DFT results

We ran DFT-r2SCAN on a neutral Co vacancy in tetragonal Co2NiCuAl4 (space group P4/mmm, tetragonal) (32-atom host supercell) and found that its mean outward shift of the defect site's first shell of neighbours is -0.033 Å and its largest shift of a host atom is 0.043 Å. When a neutral Rh antisite on the Se site in rhombohedral NaRhSe2 (space group R-3m, rhombohedral) (28-atom host supercell) is calculated with DFT-r2SCAN, the mean outward shift of the defect site's first shell of neighbours is 0.008 Å and the largest shift of a host atom is 0.066 Å. We ran DFT-r2SCAN on a neutral Sb vacancy in hexagonal Hf3Ti7Ga3Sb3 (space group P-62m, hexagonal) (32-atom host supercell) and found that its mean outward shift of the defect site's first shell of neighbours is -0.081 Å and its largest shift of a host atom is 0.165 Å. We ran DFT-r2SCAN on a neutral Pd vacancy in Sc4PdNi2Cu (space group R-3m) (32-atom cell) and found that its mean outward shift of the defect site's first shell of neighbours is -0.075 Å and its largest shift of a host atom is 0.078 Å. When a neutral Bi vacancy (site 1 of 2) in RbKSn2Bi2 (space group P3m1) (24-atom cell) is calculated with DFT-r2SCAN, the mean outward shift of the defect site's first shell of neighbours is -0.411 Å and the largest shift of a host atom is 0.412 Å. When a neutral Zr vacancy (15-fold site) in Zr3PtN (space group Cmcm) (30-atom cell) is calculated with DFT-r2SCAN (remark: doubtful: a label or description may not fit the structure that was computed), the mean outward shift of the defect site's first shell of neighbours is 0.184 Å. When a neutral As antisite on the Ti site in orthorhombic ZrTiAs2Te2 (space group Imm2, orthorhombic) (30-atom host supercell) is calculated with DFT-r2SCAN, the mean outward shift of the defect site's first shell of neighbours is 0.090 Å and the largest shift of a host atom is 0.141 Å. We ran DFT-r2SCAN on a neutral Mg vacancy (site 2 of 3) in trigonal Mg3CdZn4S8 (space group P3m1, trigonal) (64-atom host supercell) and found that its mean outward shift of the defect site's first shell of neighbours is 0.077 Å and its largest shift of a host atom is 0.129 Å. When a neutral N vacancy (site 2 of 4) in rhombohedral Ti4NbCN4 (space group R3m, rhombohedral) (40-atom host supercell) is calculated with DFT-r2SCAN, the mean outward shift of the defect site's first shell of neighbours is 0.063 Å and the largest shift of a host atom is 0.103 Å. When a neutral Te vacancy (next to 2 Cr, 1 In and 1 V) in InCr3VTe8 (space group R3m) (26-atom cell) is calculated with DFT-r2SCAN, the mean outward shift of the defect site's first shell of neighbours is -0.087 Å and the largest shift of a host atom is 0.823 Å. We ran DFT-r2SCAN on a neutral Zn vacancy (14-fold site) in triclinic ScCu2Zn10 (space group P-1, triclinic) (26-atom host supercell) and found that its mean outward shift of the defect site's first shell of neighbours is -0.008 Å and its largest shift of a host atom is 0.086 Å. We ran DFT-r2SCAN on a neutral Si antisite on the Cu site (site 1 of 3) in trigonal Sr2NiCu3Si2 (space group P3m1, trigonal) (32-atom host supercell) and found that its mean outward shift of the defect site's first shell of neighbours is 0.004 Å and its largest shift of a host atom is 0.209 Å. We ran DFT-r2SCAN on a neutral Ti vacancy (15-fold site) in Ti3Ni2Si3 (space group Cmcm) (48-atom cell) (remark: doubtful: the result may have an error that comes from the set-up or the analysis) and found that its mean outward shift of the defect site's first shell of neighbours is -0.010 Å. We ran DFT-r2SCAN on a neutral Cd vacancy (site 3 of 4) in orthorhombic Cd4ZnSe2Te3 (space group Imm2, orthorhombic) (30-atom host supercell) and found that its mean outward shift of the defect site's first shell of neighbours is -0.248 Å and its largest shift of a host atom is 0.296 Å. We ran DFT-HSE06 on a neutral Sc antisite on the In site (site 3 of 4) in monoclinic ScIn4GaN6 (space group Cm, monoclinic) (36-atom host supercell) and found that its mean outward shift of the defect site's first shell of neighbours is -0.051 Å and its largest shift of a host atom is 0.069 Å. When a neutral C vacancy (next to 3 Ti and 3 Zr) in rhombohedral Zr2WTi2C5 (space group R3m, rhombohedral) (40-atom host supercell) is calculated with DFT-r2SCAN, the mean outward shift of the defect site's first shell of neighbours is 0.078 Å and the largest shift of a host atom is 0.109 Å. When a neutral Al antisite on the Ti site in rhombohedral TiAgAl3 (space group R3m, rhombohedral) (35-atom host supercell) is calculated with DFT-r2SCAN, the mean outward shift of the defect site's first shell of neighbours is 0.042 Å and the largest shift of a host atom is 0.075 Å. When a neutral Al vacancy (site 5 of 6) in trigonal Ga2Al6N7P (space group P3m1, trigonal) (48-atom host supercell) is calculated with DFT-r2SCAN, the mean outward shift of the defect site's first shell of neighbours is -0.134 Å and the largest shift of a host atom is 2.133 Å. When a neutral In-on-Sc antisite (site 1 of 4) in Sc4InAl2N7 (space group Cm) (42-atom cell) is calculated with DFT-r2SCAN, the mean outward shift of the defect site's first shell of neighbours is 0.047 Å and the largest shift of a host atom is 0.058 Å. We ran DFT-r2SCAN on a neutral Sn vacancy in tetragonal Zr2SnSiTe2 (space group P-4m2, tetragonal) (24-atom host supercell) and found that its mean outward shift of the defect site's first shell of neighbours is -0.052 Å and its largest shift of a host atom is 0.080 Å. We ran DFT-r2SCAN on a neutral Y vacancy (next to 4 Ga and 3 Pd) in monoclinic Y2PdGa (space group P2_1/m, monoclinic) (32-atom host supercell) and found that its mean outward shift of the defect site's first shell of neighbours is -0.545 Å and its largest shift of a host atom is 1.677 Å. We ran DFT-r2SCAN on a neutral Pd vacancy (next to 12 Pd) in tetragonal Pd3Ni (space group P4/mmm, tetragonal) (32-atom host supercell) and found that its mean outward shift of the defect site's first shell of neighbours is -0.034 Å and its largest shift of a host atom is 0.037 Å. When a neutral Ca antisite on the Sr site (site 1 of 2) in monoclinic BaSr2CaSe4 (space group P2/m, monoclinic) (32-atom host supercell) is calculated with DFT-r2SCAN, the mean outward shift of the defect site's first shell of neighbours is -0.071 Å and the largest shift of a host atom is 0.077 Å. We ran DFT-r2SCAN on a neutral W vacancy (next to 8 W) in tetragonal TaW5Mo2 (space group I4/mmm, tetragonal) (32-atom host supercell) and found that its mean outward shift of the defect site's first shell of neighbours is -0.024 Å and its largest shift of a host atom is 0.025 Å. When a neutral K vacancy (4-fold site) in K6Fe2O5 (space group Cm) (26-atom cell) is calculated with DFT-HSE06 (remark: doubtful: a label or description may not fit the structure that was computed), the mean outward shift of the defect site's first shell of neighbours is -0.017 Å. We ran DFT-PBEsol on a neutral Al vacancy (12-fold site) in tetragonal CrCoAl5 (space group P4/mmm, tetragonal) (28-atom host supercell) and found that its mean outward shift of the defect site's first shell of neighbours is -0.035 Å and its largest shift of a host atom is 0.158 Å. We ran DFT-r2SCAN on a neutral O vacancy (site 4 of 8) in monoclinic Mg3Ga2GeO8 (space group Cm, monoclinic) (28-atom host supercell) and found that its mean outward shift of the defect site's first shell of neighbours is -0.118 Å and its largest shift of a host atom is 0.616 Å. When a neutral Ga vacancy in CuGaCl2I2 (space group P1) (36-atom cell) is calculated with DFT-r2SCAN, the mean outward shift of the defect site's first shell of neighbours is 0.419 Å and the largest shift of a host atom is 1.737 Å. We ran DFT-r2SCAN on a neutral Pt antisite on the Pd site (next to 2 Mg, 8 Pd and 2 Pt) in triclinic Mg2Pt3Pd8 (space group P-1, triclinic) (26-atom host supercell) and found that its mean outward shift of the defect site's first shell of neighbours is -0.003 Å and its largest shift of a host atom is 0.018 Å. When a neutral Ti vacancy in rhombohedral Ti2AlC (space group R-3m, rhombohedral) (28-atom host supercell) is calculated with DFT-r2SCAN, the mean outward shift of the defect site's first shell of neighbours is 0.091 Å and the largest shift of a host atom is 0.092 Å. We ran DFT-HSE06 on a neutral P vacancy in GaPSSe3 (space group P1) (36-atom cell) and found that its mean outward shift of the defect site's first shell of neighbours is -0.426 Å and its largest shift of a host atom is 0.982 Å. When a neutral Sc vacancy in tetragonal Sc4MoAl3 (space group I4/mmm, tetragonal) (32-atom host supercell) is calculated with DFT-r2SCAN (remark: doubtful: the result may have an error that comes from the set-up or the analysis), the mean outward shift of the defect site's first shell of neighbours is -0.170 Å.